Calculated properties

[r2SCAN+rVV10 and r2SCAN] AgAlTeSe [Cc]: Frohlich constant for electrons = 0.279, binding energy of the electron polaron = 8.7 meV, effective mass of the electron polaron = 0.15 mₑ, dimensionless Fröhlich hole–phonon coupling constant = 0.502, binding energy of the hole polaron = 16 meV, hole polaron effective mass = 0.43 mₑ
[DFT-r2SCAN] Ba2La4CuPtO10 [Cmmm]: formation energy from the elements = -2.89 eV atom⁻¹
[DFT-r2SCAN] Ba2Y(BO3)2Cl [P21/m], at 300 K: third-order force as a percentage of the second-order force for classical thermal displacements = 14, four-phonon scattering as a percentage of all scattering of heat-carrying phonons = 14, 100 × κC/(κP + κC) = 24
[HSE06 with spin–orbit coupling] MgIn2Te4 [I-4], electrons: Seebeck coefficient at 600 K and a carrier concentration of 1e+18 cm⁻³ = -436 uV/K, Seebeck coefficient at 600 K and a carrier concentration of 1e+19 cm⁻³ = -262 uV/K, Seebeck coefficient at 600 K and a carrier concentration of 1e+20 cm⁻³ = -166 uV/K, Seebeck coefficient at 600 K and a carrier concentration of 1e+21 cm⁻³ = -88 uV/K
[DFT-r2SCAN] Cu3TaTe2S2 [Cmm2]: average on-site force constant of Cu = 70 N/m, average on-site force constant of Ta = 364 N/m, average on-site force constant of Te = 141 N/m, average on-site force constant of S = 157 N/m
[DFT-r2SCAN] Zn2SeS [P-4m2]: constant-volume specific heat capacity at 298 K = 0.382 J/g·K
[DFT-r2SCAN] K2Na2CeO4 [C2/m], at 600 K: median mean free path of heat-carrying phonons = 13 nm, thermal-conductivity-weighted median phonon group velocity = 2.9 km s⁻¹, median heat-carrier lifetime = 3.9 ps
[DFT-r2SCAN] Mn2CoGe [Imm2]: root-mean-square displacement of Mn along one axis at 298 K = 0.081 Å, root-mean-square displacement of Co along one axis at 298 K = 0.084 Å, root-mean-square displacement of Ge along one axis at 298 K = 0.082 Å
[r2SCAN+rVV10] CrNbS5 [P21/m], at 300 K (remark: metallic, and in good metals electrons carry most of the heat; the lattice part leaves out scattering by electrons, so may be too high): phononic part of the thermal conductivity = 7.8 W/m·K, lattice thermal conductivity κl in the absence of isotopic disorder = 7.9 W/m·K, lattice thermal conductivity including grain-boundary scattering (100 nm grains) = 5.2 W/m·K, thermal diffusivity α (lattice only) = 4.0 mm²/s, volumetric heat capacity at constant volume = 1.93 MJ/(m³ K), specific-heat-weighted anharmonic phonon linewidth in percent of frequency = 0.76
[r2SCAN with spin–orbit coupling] leiteite ZnAs2O4, free holes: (PF/τ)_max (300 K) = 12 ×10¹⁰ W/(m K² s), (PF/τ)_max (600 K) = 20 ×10¹⁰ W/(m K² s), (PF/τ)_max (900 K) = 26 ×10¹⁰ W/(m K² s)
[DFT-r2SCAN] Ga2O(PO4) [P-1] (remark: without LO-TO splitting): highest-frequency Γ mode without LO–TO splitting = 1127 cm-1
[r2SCAN+U] BaSrMnWO6 [F-43m]: net spin moment = 0.00 μB per atom